DFT results

When Ta2Be17 in R-3m is calculated with DFT-r2SCAN, the g(E_F) is 0.19 per eV per atom. When Cu2GaRu in P4/mmm, #123 is calculated with DFT-r2SCAN, the g(E_F) is 0.37 per eV per atom. When Ni9YZn2 in R-3m, #166 is calculated with DFT-r2SCAN, the g(E_F) is 0.72 per eV per atom. When ordered LaTe0.75S0.25 in Cmmm, #65 is calculated with r²SCAN+rVV10, the g(E_F) is 0.42 per eV per atom.